Calculated properties

| formula | case | functional | remark | result |
|---|---|---|---|---|
| (2×2)-O_hcp/Ru(0001) at θ_O = 0.25 | C atom (bonded to 3 H and C) of intact adsorbed EtI, coverage 0.99 × 10¹⁴ cm⁻² | r²SCAN on r²SCAN+rVV10 geometries | - | ground-state QTAIM charge of C 0.10 e; Q$_{Bader}$ of C (final state, incl. core-hole charge) -1.11 e; screening electrons gained by the adsorbate with the core hole (Bader count, which overstates charge transfer) 0.43 |
| (101) surface of α-cristobalite SiO$_{2}$ with NH$_{2}$ at a coverage of 4.9 nm⁻² | C atom (in C9H24HfN3; bonded to 3 H and N; one of 3 alike) of the adsorbed product of the step N-H* + Hf(NEtMe)4 → N-Hf(NEtMe)3* + HNEtMe, coverage 0.61 × 10¹⁴ cm⁻² | r²SCAN on r²SCAN+rVV10 geometries | one of several forms of this termination; the surface is metastable, as it has a lower form; the product may have lower forms | ground-state QTAIM charge of C 0.36 e; Q$_{Bader}$ of C (final state, incl. core-hole charge) -0.74 e; screening electrons gained by the adsorbate with the core hole (Bader count, which overstates charge transfer) 0.10; range (max − min) of C 1s shifts over like atoms in the initial-state approximation 0.30 eV |
| silicon (100) surface in the 2×1 reconstruction with one fluorine atom bonded to each dimer atom | C atom (in CH3AlCl; bonded to 3 H and Al) of reacted AlMe2Cl (split into CH3AlClF (with F from the slab, on F) and CH3 (on Si)), coverage 0.85 × 10¹⁴ cm⁻² | r²SCAN on r²SCAN+rVV10 geometries | other products may be lower | ground-state QTAIM charge of C -0.78 e; Q$_{Bader}$ of C (final state, incl. core-hole charge) -1.40 e; screening electrons gained by the adsorbate with the core hole (Bader count, which overstates charge transfer) 0.13 |
| Mo(110) with one threefold-site O atom per two top-layer Mo atoms (2×1 periodicity) | C atom (bonded to 3 H and C) of intact adsorbed RuCpEt(CO)2, coverage 0.89 × 10¹⁴ cm⁻² | r²SCAN on r²SCAN+rVV10 geometries | - | ground-state QTAIM charge of C -0.01 e; Q$_{Bader}$ of C (final state, incl. core-hole charge) -1.10 e; screening electrons gained by the adsorbate with the core hole (Bader count, which overstates charge transfer) 0.60 |